DFT results

Calculations on BH3* → BH2* + H* on Mo(110) precovered with 2.7 N(CH3)2/nm² (1.12 nm² cell) with rev-vdW-DF2 (remark: this method missed its lab check on clean surfaces' barriers; any barrier to entering the layer is left out) yield an E_a,app (from the gas-phase reactant) of -2.73 eV.
With optB88-vdW//rev-vdW-DF2, we obtain for HCOOH* → HCOO* + H* on Ru(10-15) precovered with 8.9 CO/nm² (1.35 nm² cell) (remark: the same calculation in rev-vdW-DF2 missed its lab check on clean surfaces' barriers; the search may have missed a lower arrangement of the layer; any barrier to entering the layer is left out) an E_a,app (from the gas-phase reactant) of -0.39 eV.